Within r²SCAN, Na3LaTi2Nb2O12 (space group C2) is found to have a nearest-neighbour Ti–O distance of 1.81 Å, a nearest-neighbour Nb–O distance of 1.86 Å, a nearest-neighbour Na–O distance of 2.39 Å and a nearest-neighbour La–O distance of 2.44 Å.
Ba6RhSe2I3 (space group C2/m) was studied in r2SCAN+rVV10, where its nearest-neighbour Ba–Rh distance equals 3.00 Å, its nearest-neighbour Ba–Se distance equals 3.25 Å and its nearest-neighbour Ba–I distance equals 3.57 Å.
RbTlNiCl6 (space group P312) was studied in r2SCAN+U+rVV10, where its nearest-neighbour Ni–Cl distance equals 2.42 Å, its nearest-neighbour Tl–Cl distance equals 2.60 Å and its nearest-neighbour Rb–Cl distance equals 3.23 Å.
MgZn2Rh3O8 (space group R-3m) was studied in r²SCAN, where its nearest-neighbour Zn–O distance equals 1.96 Å, its nearest-neighbour Rh–O distance equals 2.02 Å and its nearest-neighbour Mg–O distance equals 2.06 Å.